r2SCAN meta-GGA predicts that Mn4ZnAlC2 [P-6m2] has an optical reflectivity R at 450 nm of 46 %, an optical reflectivity R at 550 nm of 51 %, an optical reflectivity R at 633 nm of 49 % and an optical reflectivity R at 650 nm of 50 %.